Simulation summary

G0W0@ωB97X-D3(BJ)//ωB97X-D3(BJ) gives gaseous BF (name: boron monofluoride) (remark: not checked against measurements) an electron binding energy of occupied level 3, numbered downward from the highest with degenerate levels taken together of 21.4 eV and an electron binding energy of occupied level 4, numbered downward from the highest with degenerate levels taken together of 40.4 eV.